Calculated properties

HNMe2 adsorbed on bare amorphous InGaZnO4, intact molecule, surface coverage 0.86 nm^-2 / r2SCAN+rVV10 (remark: one small patch, and a learned potential made the glass) / energy cost of deforming the surface to its adsorbed geometry: 0.29 eV / adsorbate deformation energy: 0.03 eV / adsorbate-slab interaction energy, excluding deformation energies: -2.25 eV / Ec^nl contribution to E_ads: -0.26 eV